{"compound": "elementary step SiF* + H* → HF* + Si* on NbSi2(10-12) with Si termination", "method": "harmonic transition-state theory on optB88-vdW//rev-vdW-DF2", "remark": "the same calculation in rev-vdW-DF2 missed its lab check on barriers", "log10 of the forward rate constant in s⁻¹ (200 °C, per site at unit coverages)": -11.2, "log10 of the forward rate constant in s⁻¹ (300 °C, per site at unit coverages)": -6.9, "log10 of the forward rate constant in s⁻¹ (400 °C, per site at unit coverages)": -4.0, "log10 of the backward rate constant in s⁻¹ (300 °C, per site at unit coverages)": 7.1}
{"compound": "clean Pt(111)", "system": "one impact of a neutral 4 eV Xe atom, incident axis tilted 45° from the surface normal, two top-layer Pt atoms 0.97 and 1.34 Å off axis, slab T = 0 K", "method": "r2SCAN molecular dynamics", "remark": "one trajectory, not a mean", "greatest depth of the Xe (below the host's highest atom, negative above it) [Å]": -1.98, "closest approach of the projectile to any Pt atom [Å]": 2.40, "greatest recoil energy of any of the slab's Pt atoms [eV]": 0.33}
{"compound": "gaseous SiH3(OPh)", "system": "name: (phenoxy)silane", "method": "ωB97M-V//ωB97X-D3(BJ)", "change in the cation's energy on relaxing from the neutral's geometry [eV]": -0.36}
{"compound": "2×2-reconstructed AlN(0001) surface with N adatoms and H coverage", "system": "reaction In(CH3)3(g) + H* → In(CH3)2* + CH4(g) (exchange with a surface group; the molecule's C atom bonds to the surface group's H atom, and the rest of the molecule stays on the surface) at a surface N adatom, lateral cell area of 1.00 nm²", "method": "ωB97M-V//r2SCAN+rVV10", "remark": "not checked against measurements; a higher saddle may lie on the way", "activation barrier (from the adsorbed state) [eV]": 1.62, "transition-state energy (relative to the separated reactants) [eV]": 0.54, "reverse barrier (from the adsorbed products) [eV]": 1.62}
{"compound": "amorphous InGaO_x (In/Ga = 3/1)", "system": "O atom (bonded to 2 In and 1 Ga; 3.38 Å from the defect) at interstitial H (charge -1; as H on metal; nearest metals In at 1.7 Å, Ga at 2.3 Å, In at 3.0 Å, Ga at 3.2 Å and Ga at 3.2 Å)", "method": "r2SCAN meta-GGA", "remark": "not checked against measurements; a learned potential made the glass; the structure isn't a minimum in HSE06; usually not the lowest form at this charge; includes a lasting rearrangement of the glass; without the cell's charged background, about 0.2 eV higher per unit of positive charge; with the core hole its sign may differ", "initial-state O 1s binding-energy shift (relative to its element's mean in the defect-free film) [eV]": -0.21, "initial-state O 1s binding-energy shift (relative to the same atom without the defect) [eV]": 0.09}
{"compound": "Os2Al3", "space_group": "I4/mmm", "system": "off-center Cl on Os's site", "method": "GGA-PBEsol", "remark": "not checked against measurements", "formation energy relative to that of Cl's most stable site (extreme Os-rich limit, where a native defect costs no energy) [eV]": 2.04, "formation energy relative to that of Cl's most stable site (extreme Al-rich limit, where a native defect costs no energy) [eV]": 0.00, "formation energy relative to that of Cl's most stable site (chemical potentials midway between their two extremes) [eV]": 0.67}
{"compound": "amorphous Al2O3 film surface with an areal OH density of 7.2/nm²", "system": "SiH2Cl2 adsorbed, slab cell with a surface area of 1.11 nm²", "method": "rev-vdW-DF2//r2SCAN+rVV10", "remark": "not checked against measurements; includes a surface proton's move; one patch of a glass that a learned potential made; the slab has a lower form", "molecular adsorption energy (negative if bound) [eV]": -0.94}
{"compound": "wurtzite AlN with Sr on 4.17% of the cation sites and Si on 4.17% of the cation sites", "system": "stress-free, one quasi-random Al44Sr2Si2N48 cell", "method": "r2SCAN meta-GGA", "static permittivity perpendicular to c (at fixed strain)": 8.21, "static permittivity along c (at fixed strain)": 10.35}
{"compound": "Si3N4 on (001)-oriented Si", "system": "N atom (bonded to 3 Si at 1.75 to 1.79 Å; 4.4 Å into the amorphous Si3N4 from the interface) in a stack", "method": "HSE06 hybrid DFT", "remark": "one small model of the interface", "intrinsic-atomic-orbital (IAO) charge of N (ground state) [e]": -1.08}
{"compound": "wurtzite ZnO", "space_group": "P63mc", "system": "N on O's site next to interstitial H, charge 0, Cs symmetry", "method": "PBEsol at r2SCAN's lattice", "distance H···O (to the nearest acceptor that the defect's H faces) [Å]": 2.289, "bond length N-H (at the defect) [Å]": 1.045}
{"compound": "tantalum nitride", "space_group": "P-6m2", "system": "free-standing (11-20) slab, 0.44 nm thick,, 3 ML thick", "method": "RPBE on rescaled r2SCAN geometries", "largest atomic magnetic moment [μB]": 0.41, "lowest atomic magnetic moment (negative if opposed to the largest) [μB]": 0.00, "net sum of the atomic magnetic moments (per 6-atom cell) [μB]": 0.92}
{"compound": "perovskite-phase SrTiO3 with Y occupying 1 of the Ti sites and F occupying 1 of the O sites in 4 formula units", "system": "minimum-energy configuration among those sampled, fully optimized, P1 symmetry, a ≤ b ≤ c in pseudocubic notation", "method": "GGA-PBEsol", "remark": "not checked against measurements", "lattice constant a [Å]": 3.938, "lattice constant b [Å]": 4.005, "lattice constant c [Å]": 4.041, "volume per formula unit [Å³]": 63.72, "mean bond angle at the anions that join octahedra [degrees]": 161.0, "largest deviation of a cell angle from 90° [degrees]": 0.4}
{"compound": "interstitial O in amorphous In-Ga-Zn-O with an In:Ga:Zn atomic ratio of 2:3:1", "system": "at a site where it rests at charge 0 as a peroxide ion, with O bonded to Ga at 1.93 Å, In at 2.18 Å, In at 2.41 Å, and O bonded to Ga at 2.04 Å, Ga at 2.25 Å", "method": "HSE06 hybrid DFT", "remark": "a learned potential made the glass; not checked against measurements, and a related check on crystals missed; the RPA puts such levels lower in energy; one site in one model", "transition level below conduction band (0/-2) [eV]": 1.20}
{"compound": "reaction Ta(CH3)3Cl2* + H* → Ta(CH3)3Cl* + HCl* on Si-terminated TaSi2(10-12)", "method": "optB88-vdW//rev-vdW-DF2", "remark": "the same calculation in rev-vdW-DF2 missed its lab check", "activation barrier from the separately adsorbed reactants [eV]": 1.35}
{"compound": "amorphous InGaO_x (In/Ga = 1/1)", "system": "O atom (bonded to 3 Ga; 3.22 Å from the defect) at an O vacancy (charge 0; the missing O was bonded to 2 In and 1 Ga; nearest metals In at 1.8 Å, In at 2.3 Å, Ga at 3.0 Å, Ga at 3.1 Å and Ga at 3.3 Å)", "method": "r2SCAN meta-GGA", "remark": "such values missed their lab check; a learned potential made the glass", "quadrupole coupling C_Q of ¹⁷O [MHz]": 6.39, "field-gradient asymmetry η": 0.30}
{"compound": "gas-phase reaction SiH2(NHMe2) → SiH2 + HNMe2", "method": "ωB97M-V//PBE0-D3(BJ)", "remark": "not checked against measurements", "bond dissociation enthalpy at 298 K [kJ/mol]": 140.5, "Gibbs energy of reaction at 298 K and 1 bar [kJ/mol]": 94, "Gibbs energy of reaction at 500 K and 1 bar [kJ/mol]": 62, "Gibbs energy of reaction at 700 K and 1 bar [kJ/mol]": 31}
{"compound": "gas-phase electron-impact dissociative ionization OsI4 + e⁻ → I⁺ + OsI3 + 2e⁻", "method": "B2GP-PLYP-D3(BJ)//ωB97X-D3(BJ)", "remark": "not checked against measurements; includes a large, rough spin-orbit shift", "thermochemical threshold energy at 0 K [eV]": 12.91}
{"compound": "wurtzite-structure AlN containing 16.7 at.% magnesium and 8.33 at.% tantalum relative to total cations", "system": "(0001) film, in-plane biaxial strain +3%, a single quasi-random Al36Mg8Ta4N48 configuration", "method": "GGA-PBEsol", "remark": "not checked against measurements", "lattice constant a [Å]": 3.284, "lattice constant c [Å]": 4.878}
{"compound": "the gas-phase dissociation SiCl(OH)3⁻ (in loosely held pieces) → SiCl(OH)2⁻ + OH", "method": "ωB97M-V//ωB97X-D3(BJ)", "remark": "not checked against measurements; the ion is at best metastable", "dissociation energy at 0 K [eV]": 3.31}
{"compound": "gas-phase reaction HfCl(NMe2)3 → HfCl(NMe2)2 + NMe2", "method": "r2SCAN-D4//PBE0-D3(BJ)", "remark": "not checked against measurements", "bond dissociation enthalpy at 298 K [kJ/mol]": 376.0}
{"compound": "gas-phase dissociative electron attachment e⁻ + Y(EtCp)3 → Y(EtCp)2 + EtCp⁻", "method": "r2SCAN-D4//ωB97X-D3(BJ)", "remark": "not checked against measurements", "thermochemical threshold energy at 0 K [eV]": 2.24}
{"compound": "gas-phase dissociation Rh(hfac)(C2H4) → Rh(C2H4) + hfac", "system": "hfac: hexafluoroacetylacetonato", "method": "B2GP-PLYP-D3(BJ)//ωB97X-D3(BJ)", "remark": "not checked against measurements", "bond dissociation energy at 0 K [eV]": 3.92}
{"compound": "Se-substitutional Br in freestanding ML GaSe", "method": "HSE06 hybrid DFT", "remark": "such sites, shapes and spins missed their lab check", "net spin moment (charge +1) [μB]": 0.0, "distance from the Br atom to its nearest neighbour, Ga (charge +1) [Å]": 2.65, "Bader charge of the Br atom (charge +1) [e]": -0.55, "net spin moment (charge 0) [μB]": 1, "distance from the Br atom to its nearest neighbour, Ga (charge 0) [Å]": 2.52, "Bader charge of the Br atom (charge 0) [e]": -0.55}
{"compound": "CH2CHCHCO adsorbed on Ir(211)", "method": "rev-vdW-DF2", "remark": "this method missed its lab check on binding energies", "harmonic free energy of adsorption at 10 Pa (200 °C) [eV]": -2.12, "harmonic free energy of adsorption at 10 Pa (300 °C) [eV]": -1.83, "harmonic free energy of adsorption at 10 Pa (400 °C) [eV]": -1.54}